{"compound": "4H-SiC", "system": "complex of silicon-site phosphorus and a silicon vacancy defect, 4H polytype, charge -1, spin 1, on the hexagonal site of Si and the quasi-cubic site of Si, about Cs symmetry, nucleus: Si with 4 C at 1.83 to 1.90 Å, 1.83 Å from the atom with the most spin, mean of 2 alike", "method": "r2SCAN on HSE06 geometries", "remark": "the isotropic part lacks core polarization", "Fermi-contact hyperfine coupling a for silicon-29 [MHz]": 14.2, "²⁹Si anisotropic hyperfine parameter b (with A∥ = a + 2b) [MHz]": 0.25}